r²SCAN predicts that an N vacancy in a stack of amorphous HfO2 between TiN(001) electrodes (4.2 Å inside the electrode from interface 1, at a site bonded to 6 Ti, 8.6×10¹³ per cm²) (remark: one site in one model) has a nearest Ti-Ti distance spanning the vacancy of 3.05 Å.